Simulation summary

α-cristobalite SiO<sub>2</sub>(101) surface with a single-silanol density of 4.9 nm⁻², reaction O-Hf(NEt2)3* + H2S → O-Hf(NEt2)2(SH)* + HNEt2 (co-reactant's ligand exchange; following O-H* + Hf(NEt2)4 → O-Hf(NEt2)3* + HNEt2; the grafted Hf is bonded to one O and one OH of the surface), 1.63 nm² cell
functional: HSE06-D3(BJ)//r2SCAN+rVV10
remark: r2SCAN+rVV10 missed its lab check on barriers; a higher saddle may lie on the way; a lower path may exist
activation barrier (from the adsorbed state): 0.91 eV
transition-state energy (relative to the separated reactants): 0.38 eV
reverse barrier (from the adsorbed products): 1.12 eV

TaMo<sub>2</sub>B<sub>2</sub> [#127]
functional: r²SCAN
lattice constant a: 6.091 Å
lattice constant c: 3.172 Å

α-gallium(III) oxide [#167], Ni dopant on a Ga site, with the pure elements as reservoirs
functional: HSE
remark: a hybrid suits this metal reservoir poorly; not checked against measurements
formation energy with Fermi level at valence band top (charge -1): 4.46 eV

NH<sub>2</sub>O⁻ attack on a Si(OH)<sub>2</sub>F-OSiH<sub>3</sub> cluster representing SiO<sub>2</sub> with Si–O bond rupture in aqueous medium, 3 further explicit waters, etchant at 1 mol/L, associative path
functional: PBE0-D3(BJ)/SMD//B3LYP-D4
remark: this method missed its lab check
Gibbs energy barrier at 25 °C (largest rise from the reactants or any minimum reached first): 69.7 kJ/mol
log10 of the Eyring rate per bond in s⁻¹ (25 °C, 1 mol/L of etchant): 0.6

gas-phase reaction As(OiPr)3 → As(OiPr)2 + OiPr
functional: a collision-limit estimate on CCSD(T)//PBE0-D3(BJ)
remark: not checked against measurements
log10 of an upper bound on the high-pressure rate constant in s⁻¹ (200 °C): -17.1
log10 of an upper bound on the high-pressure rate constant in s⁻¹ (300 °C): -10.6
log10 of an upper bound on the high-pressure rate constant in s⁻¹ (400 °C): -6.0

the gas-phase oxidative addition Ir(acac)(CO)2 + CH3CH2I → Ir(C2H5)(acac)I(CO)2, acac: acetylacetonate
functional: transition-state theory with Eckart tunneling on ωB97M-V//ωB97X-D3(BJ)
remark: this method missed its lab check on rates; may be far slower at low pressure; backside and radical paths weren't searched
log10 of the reaction probability per collision (100 °C, high-pressure limit): -29.6
log10 of the reaction probability per collision (200 °C, high-pressure limit): -24.6
log10 of the reaction probability per collision (300 °C, high-pressure limit): -21.2
log10 of the reaction probability per collision (400 °C, high-pressure limit): -18.9

H substituting for one Rh atom in the first layer of the Rh(111) surface, H sits at the side of the vacancy, whose formation is included
functional: r2SCAN+rVV10 on rescaled rev-vdW-DF2 geometries
remark: the same calculation in rev-vdW-DF2 missed its lab check on pure metals; the slab may have a lower magnetic state
substitution energy (H taken from gaseous ½ H2, Rh returned to solid Rh): 0.84 eV
segregation energy (from the like site 4.3 Å deep, negative if this site is favored): -1.07 eV

Mo at the Σ9 (221)[1-10] symmetric tilt boundary in face-centred cubic Cu, 1.3 solute atoms per nm²
functional: GGA-PBEsol
remark: the same calculation in r2SCAN missed its lab check
segregation energy from its most stable site in bulk Cu (negative if bound) (most stable site): -0.20 eV

amorphous InGaZnO4 of low density (5.24 g/cm³), O atom (neighbours Ga at 1.84 Å (which has 4 O), Zn at 1.88 Å (3 O), In at 2.15 Å (5 O); 2.98 Å from the defect) at an O vacancy (charge +2; the missing O was bonded to 1 In, 1 Ga and 1 Zn; nearest metals In at 2.2 Å, Zn at 2.2 Å, Ga at 2.8 Å, Zn at 3.1 Å and In at 3.5 Å), 1 eV broadening, energy scale calibrated to ZnO's measured peak
functional: LAK with a full core hole on r2SCAN geometries
remark: such values missed their lab check; a learned potential made the glass; includes a lasting rearrangement of the glass
onset of the O K-edge absorption (where the cross-section reaches 0.25 Mb): 531.78 eV
centroid of the O K-edge absorption (over 528 to 548 eV): 538.42 eV
peak energy of the O K-edge absorption (1st of 5 peaks): 533.1 eV
peak energy of the O K-edge absorption (2nd of 5 peaks): 536.2 eV
peak energy of the O K-edge absorption (3rd of 5 peaks): 539.8 eV
peak energy of the O K-edge absorption (4th of 5 peaks): 541.7 eV

initially bare amorphous HfO2, after replacing 5.0 O per nm² by 2 Br each, 1.20 nm² cell
functional: HSE06//r2SCAN+rVV10
remark: a rebuilt layer, which a real surface needn't reach; one patch of a glass that a learned potential made
highest occupied level of the slab's upper half (relative to vacuum): -7.84 eV
lowest unoccupied level of the slab's upper half (relative to vacuum): -3.81 eV

aluminum nitride (AlN), Ga dopant on an Al site complexed with an O dopant on a N site, charge -1
functional: r²SCAN
remark: such values missed their lab check, which had only other elements
initial-state Al 2p binding-energy shift from the perfect crystal (one atom 5.1 Å from the defect's centre): -0.56 eV

Pd_4 cluster on the clean Ti-terminated TiN(111) surface, lowest form found, unreacted with the surface
functional: GGA-PBEsol
remark: the same calculation in r2SCAN+rVV10 missed its lab check; includes a change of the slab's own moment; a larger cell may hold a lower, longer shape; the program warned about an electronic state; the slab's magnetism may be an artefact
binding energy per atom against isolated adatoms (positive if bound): 0.18 eV
energy to detach one atom as an isolated adatom: 0.27 eV

Co substituting for Ni at the Σ5 (310)[001] symmetric tilt grain boundary in CsCl-type NiAl, 1.29 solute atoms per nm²
functional: LDA + Landauer transport
remark: the same calculation in r2SCAN missed its lab check on pure metals' clean boundaries; the solute hardly binds there; the solute's site lies off the boundary plane; what a magnetic solute adds depends strongly on the functional; the functionals differ on the solute's moment; may not be converged; its magnetic state is unsure
specific resistance added to the clean boundary's: 0.053 fΩ m²
specific resistance: 0.602 fΩ m²
mean electron reflection probability: 37.8 %
Landauer conductance per area: 0.6276 ×10¹⁵ S/m²

dimerized Si(100) (2×1) with a monolayer of H, one on each dimer atom, Mo atom (in ClMoO2; bonded to 2 O and Cl, and to Si of the surface) of the adsorbed product of the step Si-H* + MoO2Cl2 → Si-MoO2Cl* + HCl, coverage 0.85 per nm²
functional: PBEsol ΔSCF on r2SCAN+rVV10 geometries
remark: its lab check passed, but had no case like this; its calibration, in a metal, may not carry over; the product may have lower forms; less sure, as electrons probably drifted into a level that the hole pulls down; functionals disagree widely; less sure for a transition metal in a compound
core-level Mo 3d5/2 binding energy (from the vacuum level of the adsorbate-free surface, calibrated to one measured line): 235.01 eV

Si-Si bond-breaking attack of OH⁻(aq) on the SiF<sub>3</sub>-Si(SiH<sub>3</sub>)<sub>3</sub> cluster model of silicon, 3 further explicit waters, etchant at 1 mol/L, associative path
functional: LC-ωPBE-D3(BJ)/SMD//B3LYP-D4
remark: this method missed its lab check; the change with temperature is unreliable
log10 of the Eyring rate per bond in s⁻¹ (80 °C, 1 mol/L of etchant): 4.2

indium phosphide (InP) [#216], ordered alloy with C on 1 of 8 P sites, neutral In8P7C cell of symmetry F-43m, in tension along [111], other stresses relaxed
functional: GGA-PBEsol
remark: not checked against measurements; earlier instabilities weren't tested
ideal tensile strength (first peak of the true stress): 12.1 GPa
engineering tensile strain at the peak stress: 15.6 %
change in the ideal tensile strength from the pure host's: -3.7 %

atomic selenium (one atom) on a free-standing pristine two-layer sheet of hexagonal SiO<sub>2</sub>
functional: transition-state theory on r2SCAN+rVV10
remark: not checked against measurements; the atom probably desorbs more easily than it passes; rough, by a factor of ten or more; no tunnelling
log10 of the rate of crossing the barrier through the sheet in s⁻¹ (from where it lands, 25 °C): -5.7
log10 of the prefactor for crossing the barrier through the sheet in s⁻¹ (from where it lands, 25 °C): 11.2
log10 of the rate of crossing the barrier through the sheet in s⁻¹ (from where it lands, 400 °C): 3.7
log10 of the prefactor for crossing the barrier through the sheet in s⁻¹ (from where it lands, 400 °C): 11.2

amorphous ternary oxide containing indium and gallium in a mole ratio of 3 to 1, O atom (bonded to 2 In and 1 Ga; 3.88 Å from the defect) at an O vacancy (charge +2; the missing O was bonded to 2 In and 1 Ga; nearest metals In at 2.4 Å, In at 2.5 Å, Ga at 3.0 Å, In at 3.2 Å and Ga at 3.4 Å)
functional: HSE06 on r2SCAN geometries
remark: such values missed their lab check; a learned potential made the glass
quadrupole coupling C_Q of ¹⁷O: 4.92 MHz

fluorinated anatase TiO2(001), with 4.7 terminal F per nm², etch step HBr(g) → Br (on 1 Ti) + H (on 1 O) (HBr splitting its H-Br bond, starting over Ti and O), 1.28 nm² cell
functional: r2SCAN+rVV10
remark: not checked against measurements
adsorption energy before reaction (negative if bound): -0.30 eV
reaction energy (from the separated reactants to the product): -0.85 eV

magnesium oxide (MgO), P dopant on an O site, net spin 2 μB at charge +1 and 1 μB at charge 0
functional: r2SCAN + one-dimensional multiphonon theory with HSE06 coupling
remark: the carrier changes its orbital on the way; from an extrapolated curve; such values missed their lab check badly, and real capture can be far faster
direct multiphonon capture cross-section at 300 K (hole capture at charge 0): 4e-17 cm²

gas-phase reaction SiCl<sub>4</sub> + CH<sub>3</sub>CH(CH<sub>3</sub>)OH → SiCl<sub>3</sub>OCH(CH<sub>3</sub>)<sub>2</sub> + HCl
functional: ωB97X-D3(BJ)
Si-O distance (new bond in the first product): 1.61 Å
Si-O Mayer bond order (new bond in the first product): 1.30
Hirshfeld charge on the Si in the first product: 0.40 e
H-Cl distance (new bond in the second product): 1.28 Å
H-Cl Mayer bond order (new bond in the second product): 0.99

reaction SiN(CH3)2* + H* → HN(CH3)2* + Si* on Si-terminated C49-TiSi2(021) (axes a < c < b)
functional: rev-vdW-DF2
remark: not checked against measurements
reaction energy (each species adsorbed separately): 0.41 eV

β-silicon nitride, antisite Si on the N sublattice, charge +1, C3 symmetry
functional: HSE06 at r2SCAN's lattice
bond length Si-N (at the defect): 1.930 Å

product complex for the gas-phase ligand-exchange reaction PtCl2(CO)2 + AlI3 → PtClI(CO)2 + AlClI2, spin multiplicity 1
functional: ωB97M-V//ωB97X-D3(BJ)
remark: not checked against measurements
enthalpy at 298 K relative to the separated reactants: -149.1 kJ/mol